First-principles data

RuO2 [P42/mnm], interstitial B, under 1 bar each of B2H6 and H2, if no compound forms by PBEsol on rescaled r2SCAN geometries (remark: not checked against measurements; run without spin, though r2SCAN would give the crystal moments; beyond the dilute limit, so only a formal value) -> log10 of the equilibrium concentration of dissolved B in atoms per host atom at 100 °C 26.9, log10 of the equilibrium concentration of dissolved B in atoms per host atom at 400 °C 17.0, log10 of the equilibrium concentration of dissolved B in atoms per host atom at 800 °C 12.5
Ta substituting for Al at the Σ11 (113)[1-10] symmetric tilt grain boundary in L12 Al3Sc, 1.81 solute atoms per nm² by LAK + Landauer transport (remark: the same calculation in r2SCAN missed its lab check on pure metals' clean boundaries; may not be converged) -> segregation-induced change in GB specific resistance 0 fΩ m², RA product 1.78 fΩ m², R̄ 50.4 %, area-normalised Landauer conductance, G/A 0.2832 ×10¹⁵ S/m²